Calculated properties

[r2SCAN meta-GGA] monoclinic Nb4Ta2C3 (space group C2/m, no. 12), C2/m ordered phase, 44% dissimilar pairs: theoretical density = 10.13 g cm⁻³, mean nearest-neighbour distance = 2.192 Å, unit cell dimension a = 11.31 Å, lattice constant b = 3.128 Å, unit-cell parameter c = 7.346 Å, conventional unit-cell parameter β = 103.9 °
[GGA-PBE] cubic SnTiSr2O6 (space group Fm-3m, no. 225): theoretical density = 5.566 g cm⁻³, mean nearest-neighbour distance = 2.151 Å, unit cell dimension a = 8.054 Å, average Sr-site bond length (12 nearest neighbors) = 2.848 Å